monoclinic Pt$_{3}$Si / r2SCAN meta-GGA / formation energy from the elements -0.53 eV atom⁻¹; vs experiment: Pt3Si (phase not stated): formation enthalpy = -210.9 kJ/mol